Task: estimate the LDA result for SrPtGa$_{6}$ intermetallic (space group P4/mmm, no. 123).
Answer: DOS near E$_{F}$ (about ±0.2 eV) 0.295 states/eV per atom

Task: estimate the v2-sregTM result for Ag$_{5}$Li$_{3}$ intermetallic (space group P4/mmm, no. 123) (+1% (110) biaxial strain).
Answer: DOS near E$_{F}$ (about ±0.2 eV) 0.343 states/eV per atom

Q: What does PBEsol give for Ba$_{2}$Pt$_{3}$CuSn$_{4}$ intermetallic (space group P$\bar{4}$m2, no. 115) (uniaxial ε_[001] = +4.5%, ε$_{⊥}$ = 0)?
A: The DOS near E$_{F}$ (about ±0.2 eV) is 0.536 states/eV per atom, the strain energy E$_{s}$ is 17.40 meV atom⁻¹ and the uniaxial stress (tension positive) is 4.876 GPa.

Task: estimate the WC result for Nb$_{5}$MoSn$_{2}$ intermetallic (space group P$\bar{4}$m2, no. 115) (-1% (001) biaxial strain).
Answer: DOS near E$_{F}$ (about ±0.2 eV) 1.060 states/eV per atom

Q: What does HSE06 give for RuCu4Au4 (space group I4/mmm) (on the lattice of RuCu4Ni4)?
A: The DOS near E$_{F}$ (about ±0.2 eV) is 0.373 states/eV per atom.

Task: estimate the rSCAN result for AuIn intermetallic (space group P4/mmm, no. 123).
Answer: DOS near E$_{F}$ (about ±0.2 eV) 0.368 states/eV per atom and average electron speed at the Fermi level 11.83 10⁵ m/s

Task: estimate the r2SCAN result for Mn2Co3Au3 (space group Pmmm) (on the lattice of Mn2Pd3Au3).
Answer: DOS near E$_{F}$ (about ±0.2 eV) 0.528 states/eV per atom, DOS spin polarization near E$_{F}$ -51.89 % and maximum local spin moment 4.091 μ_B

Q: What does HSE06+D3(BJ) give for TaPt$_{2}$S$_{3}$Se$_{3}$ (space group Cm, no. 8)?
A: The DOS near E$_{F}$ (about ±0.2 eV) is 0.320 states/eV per atom.

Task: estimate the r2SCAN result for BaYMn$_{4}$P$_{4}$ (barium yttrium manganese phosphide) (space group P4/mmm, no. 123).
Answer: DOS near E$_{F}$ (about ±0.2 eV) 0.393 states/eV per atom, DOS spin polarization near E$_{F}$ -2.16 % and maximum local spin moment 2.156 μ_B

Task: estimate the HSEsol result for Sn5Pb4Si (space group Cm).
Answer: DOS near E$_{F}$ (about ±0.2 eV) 0.106 states/eV per atom

Q: What does v2-sregTM give for K$_{3}$MoS$_{4}$ (potassium molybdenum sulfide) (space group I$\bar{4}$3m, no. 217)?
A: The DOS near E$_{F}$ (about ±0.2 eV) is 0.466 states/eV per atom, the DOS spin polarization near E$_{F}$ is 96.94 % and the maximum local spin moment is 0.738 μ_B.

Q: What does r²SCAN+rVV10 give for Ca8Co (space group Fm-3m) (remark: doubtful)?
A: The DOS near E$_{F}$ (about ±0.2 eV) is 0.749 states/eV per atom.

Q: What does HSE06 give for Ru$_{2}$RhAl intermetallic (space group P4/mmm, no. 123)?
A: The DOS near E$_{F}$ (about ±0.2 eV) is 0.541 states/eV per atom and the average electron speed at the Fermi level is 6.295 10⁵ m/s.

Q: What does AM05 give for TiMnFePt (space group Pmmm) (+2.4% uniaxial strain along [001])?
A: The DOS near E$_{F}$ (about ±0.2 eV) is 0.673 states/eV per atom, the average electron speed at the Fermi level is 2.784 10⁵ m/s, the DOS spin polarization near E$_{F}$ is -19.67 % and the maximum local spin moment is 3.032 μ_B.

Task: estimate the PBEsol result for rock-salt InP (uniaxial strain ε = +1.6% along [110]).
Answer: DOS near E$_{F}$ (about ±0.2 eV) 0.529 states/eV per atom, average electron speed at the Fermi level 7.456 10⁵ m/s, strain energy E$_{s}$ 1.547 meV atom⁻¹ and uniaxial stress (tension positive) 1.439 GPa

Q: What does PBEsol give for Ru$_{7}$PtNi$_{2}$ intermetallic (space group P3m1, no. 156)?
A: The DOS near E$_{F}$ (about ±0.2 eV) is 1.062 states/eV per atom.